A (0 0 1)-oriented surface of iridium oxide IrO<sub>2</sub> (P4<sub>2</sub>/mnm) (4.7 Å thick layer) was studied in DFT-PBE, where its work function equals 4.75 eV.
ZrTi<sub>3</sub>S<sub>5</sub>O<sub>3</sub> (Amm2) was studied in DFT-PBEsol (remark: doubtful: the cell and its end members may not have kept one structure), where its ΔH<sub>mix</sub> relative to ZrTi<sub>3</sub>O<sub>8</sub> (Cmmm) and ZrTi<sub>3</sub>S<sub>8</sub> (Cmmm) equals 122.3 meV per atom.
Within DFT-PBEsol, Sn substituting for Ga in GaAl2P3 (P3m1) (1 in 4) is found to have a lattice parameter a of 3.888 angstrom, a length of lattice vector c of 9.489 angstrom, an average distance from the impurity site to the 4 nearest atoms of 2.524 angstrom and a volume change per atom of 1.721 %.
A (11-20)-oriented surface of magnesium cadmium telluride MgCd<sub>2</sub>Te<sub>3</sub> (P3m1) (7.0 Å thick layer) was studied in HSE06@PBE, where its ionization potential (IP) equals 5.87 eV.
Nb<sub>2</sub>MoWS<sub>4</sub>Se<sub>4</sub> (Pm) was studied in DFT (LDA) (remark: doubtful: it includes the strain energy of another functional's geometry), where its heat of formation equals -0.95 eV atom⁻¹.
Within rev-vdW-DF2, Al<sub>12</sub>P<sub>10</sub>SbAs (Amm2) (remark: doubtful: it includes the strain energy of another functional's geometry) is found to have a ΔH<sub>mix</sub> relative to Al<sub>6</sub>P<sub>5</sub>As (Pmm2) and Al<sub>6</sub>P<sub>5</sub>Sb (Pmm2) of 1.565 meV per atom.
the Fe-Ni-Zn-Al compound FeNi<sub>2</sub>ZnAl<sub>2</sub> (Pm) was studied in DFT-PBEsol, where its magnetic moment equals 0.06 Bohr magnetons per atom.
Within r2SCAN+D3(BJ), a neutral sulfur vacancy defect in Mo<sub>2</sub>SSe<sub>2</sub>Te (P3m1) (relative to the pure elements, supercell of 24 atoms) is found to have a ΔE<sub>f</sub> of 3.67 eV.
A (010)-oriented film of palladium nickel silicide PdNiSi<sub>2</sub> (thickness ≈ 11 Å, indices referred to the ordered cell, Ge substituted for the outermost Si) was studied in DFT-PBEsol, where its N(E) within ~0.2 eV of E<sub>F</sub> equals 0.430 states/eV per atom.
Within DFT (LDA), a (100)-oriented film of Ir-Rh compound IrRh<sub>5</sub> (around 13 Å thick, {111} surface in the parent cubic setting, substitutional Pt on the outermost Rh sites) (remark: doubtful) is found to have a N(E) within ~0.2 eV of E<sub>F</sub> of 1.427 states/eV per atom.
Within mBJ, Sn<sub>4</sub>Se<sub>5</sub>S<sub>3</sub> (Cm) (remark: doubtful) is found to have a direction-averaged hole mass m<sub>h</sub> (harmonic mean) of 0.877 m_0.
Within DFT-PBE, the (100) surface of CuSn4AuBi4 (C2) (9.9 Å film) is found to have a mean NN distance of 2.749 angstrom, a film thickness (nucleus to nucleus) of 8.622 angstrom and a separation of the closest pair of atoms of 2.645 angstrom.
Within DFT-r2SCAN, a gallium dopant on a silicon site (site 1 of 3) in Ti<sub>2</sub>GeSi<sub>3</sub> (C222) (x_Ga = 16.7%) is found to have a lattice parameter a of 4.874 angstrom, a lattice parameter b of 8.657 angstrom, a length of lattice vector c of 8.380 angstrom, an average distance from the impurity site to the 10 nearest atoms of 2.713 angstrom and a volume change per atom of 1.970 %.
Within DFT (LDA), a 2D sheet of In<sub>2</sub>SeS (R3m) (2 ML) (remark: doubtful) is found to have an ionization potential (IP) of 6.19 eV.
Within r2SCAN+rVV10, a neutral platinum vacancy defect in Fe-Pt-Ni compound Fe<sub>2</sub>PtNi (Cmmm) (32-atom supercell) is found to have a N(E) within ~0.4 eV of E<sub>F</sub> of 0.651 states/eV per atom, a degree of spin polarisation around E<sub>F</sub> of -57.14 %, a total spin moment m<sub>s</sub> of the cell of 56.63 μ_B and a maximum site-projected spin moment of 3.147 μ_B.
the aluminum gallium antimonide AlGa<sub>3</sub>Sb<sub>4</sub> (P-43m) was studied in DFT-PBE, where its lattice parameter a equals 6.220 angstrom.